{"formula": "GaAlAsSb", "sg": "Cm", "xc": "MS1", "remark": "doubtful: it includes the strain energy of another functional's geometry", "enthalpy of formation [eV/atom]": 0.00}
{"formula": "Sc2Bi2Se4TeS", "sg": "C2/m", "xc": "rev-vdW-DF2", "ΔH_mix relative to Bi4Se4TeS (C2/m) and Sc4Se4TeS (C2/m) [meV per atom]": 33.32}
{"formula": "Ba2Ca2As2O", "sg": "I4/mmm", "case": "neutral calcium-on-barium antisite defect, 35-atom supercell, elemental reference states", "xc": "r2SCAN+D4", "remark": "doubtful: it includes the strain energy of another functional's geometry", "defect formation energy [eV]": 0.28}
{"formula": "(010) Cs2AuCuSe2 surface", "sg": "C2/m", "case": "10.8-Å-thick slab", "xc": "HSE", "mean NN distance [Å]": 2.710, "vertical distance between the film's topmost and bottommost nuclei [Å]": 8.869, "min. internuclear distance [Å]": 2.285}